Computed values

## Si(100)-(2×1), with one OH and one H on each dimer, and every OH on the same side of the row, Mo atom (in C12H31MoN4; bonded to 4 N, and to O of the surface) of reacted Mo(NtBu)2(NMe2)2 (turned into C12H31MoN4 (with H from the slab, on O)), coverage 0.42 per nm²
r2SCAN+rVV10 results
remark: the surface is metastable, as it has a lower form; other products may be lower
shortest bond length Mo-N: 1.75 Å
longest bond length Mo-N: 2.30 Å
bond length Mo-O (to the surface): 1.99 Å
height above the adsorbate-free surface's top heavy atom: 2.0 Å